DFT results

Crystal & Functional & Relative energy (starting structure = 0) [eV] \\
\hline
Si: the Si(001) surface with 2 F and 2 O added, structure 8edf5f & PBEsol & -0.91 \\
HfO2: the (−111) surface of monoclinic HfO2 with 2 Cl, 2 F and 2 H added, structure 645ec4 & PBEsol & -0.57 \\
Al2O3: the α-Al2O3(0001) surface with 1 Cl, 1 F and 2 H added, and 1 O removed, structure 90b3b6 & PBEsol & -1.06 \\